- adsorbate-free TiN(100), ordered monolayer of the carboxylic acid C13H10O2 (R-COOH → RCOO* + ½ H2, R = biphenyl-4-yl), coverage 4.48 molecules nm⁻², 2 per surface cell: BEEF-vdW on rev-vdW-DF2 geometries (remark: not checked against measurements) average reaction energy per adsorbate (uncoated surface and gas as reference, negative = favourable) -2.58 eV, surface work function prior to functionalisation 3.14 eV
- clean monoclinic WO₃(001), ordered monolayer of the amine C12H27N (R-NH2 → RNH2*, R = dodecyl), coverage 1.84 molecules nm⁻², 1 per surface cell: r²SCAN+rVV10 on rev-vdW-DF2 geometries (remark: not checked against measurements) average reaction energy per adsorbate (uncoated surface and gas as reference, negative = favourable) -2.50 eV
- bare Ru(0001), ordered monolayer of the phosphonic acid C8H19O3P (R-PO(OH)2 → RPO3* + H2, R = octyl), 3.97 molecules per nm², 1 per cell: rev-vdW-DF2 (remark: not checked against measurements) average reaction energy per adsorbate (uncoated surface and gas as reference, negative = favourable) -2.54 eV, SAM formation energy per area vs the unfunctionalized surface and gas-phase precursor (favorable when negative) -10.1 eV/nm², surface work function prior to functionalisation 5.35 eV
- bare Ir(111), ordered monolayer of the thiol C8H18S (R-SH → RS* + ½ H2, R = octyl), 5.24 molecules per nm², 1 per cell: optB88-vdW on rev-vdW-DF2 geometries (remark: not checked against measurements; a thicker slab probably binds a little more strongly) average reaction energy per adsorbate (uncoated surface and gas as reference, negative = favourable) -2.37 eV
- bare Cu(111) substrate, ordered monolayer of the alcohol C8H18O (R-OH → RO* + ½ H2, R = octyl), coverage 4.55 molecules nm⁻², 1 per surface cell: r²SCAN+rVV10 on rev-vdW-DF2 geometries (remark: not checked against measurements) average reaction energy per adsorbate (uncoated surface and gas as reference, negative = favourable) -0.99 eV, surface work function prior to functionalisation 4.96 eV
- clean monoclinic HfO₂(001), ordered monolayer of the phosphonic acid C6H7O3P (R-PO(OH)2 → RPO3H* + H*, R = phenyl, H* on a surface anion), coverage 3.79 molecules nm⁻², 2 per surface cell: optB88-vdW on rev-vdW-DF2 geometries (remark: not checked against measurements; includes a rearrangement of the surface) average reaction energy per adsorbate (uncoated surface and gas as reference, negative = favourable) -3.94 eV
- bare Mo(110) substrate, ordered monolayer of the thiol C4H10S (R-SH → RS* + ½ H2, R = butyl), coverage 4.77 molecules nm⁻², 1 per surface cell: optB88-vdW on rev-vdW-DF2 geometries (remark: not checked against measurements) average reaction energy per adsorbate (uncoated surface and gas as reference, negative = favourable) -2.71 eV
- adsorbate-free AlN(101̄0), ordered monolayer of the thiol C8H18S (R-SH → RS* + H*, R = octyl, H* on a surface anion), coverage 3.24 molecules nm⁻², 1 per surface cell: BEEF-vdW on rev-vdW-DF2 geometries (remark: not checked against measurements) average reaction energy per adsorbate (uncoated surface and gas as reference, negative = favourable) -3.35 eV